DFT results

rVV10 run on Co1 Rh3 S8 in R-3m finished: volume per atom = 18 Å^3/atom